single Pd adatom on free-standing pristine monolayer 1H-MoS<sub>2</sub> under 6% biaxial tensile strain, TS for passing through the sheet / r²SCAN+rVV10 / perpendicular distance from the mid-plane of the sheet: 1.27 angstrom / q<sub>Bader</sub>(Pd): 0.05 e / Hirshfeld magnetic moment of Pd: 0.04 Bohr magnetons / net magnetic moment (spin): 2 Bohr magnetons / closest Pd–S distance: 2.26 angstrom / closest Pd–Mo distance: 2.56 angstrom
one Hf atom on a perfect, vacancy-free 1T-HfSe<sub>2</sub> ML sheet (freestanding), TS for passing through the sheet / r²SCAN+rVV10 / perpendicular distance from the mid-plane of the sheet: 0.93 angstrom / q<sub>Bader</sub>(Hf): 1.56 e / closest Hf–Se distance: 2.49 angstrom / shortest Hf-Hf separation: 2.91 angstrom / distortion energy of the sheet: 5.22 eV
one Mo atom on substrate-free graphene with a complex of one C vacancy and 3 N substitutionals on its rim sites, TS for passing through the sheet / r²SCAN+rVV10 / perpendicular distance from the mid-plane of the sheet: 1.12 angstrom / q<sub>Bader</sub>(Mo): 1.44 e / closest Mo–N distance: 1.84 angstrom / closest Mo–C distance: 2.47 angstrom / distortion energy of the sheet: 4.13 eV
one Zr atom on a perfect, vacancy-free 1T-ZrS<sub>2</sub> ML sheet (freestanding), TS for passing through the sheet / r²SCAN+rVV10 / perpendicular distance from the mid-plane of the sheet: 0.46 angstrom / q<sub>Bader</sub>(Zr): 1.78 e / closest Zr–S distance: 2.46 angstrom / shortest Zr-Zr separation: 2.79 angstrom / distortion energy of the sheet: 5.49 eV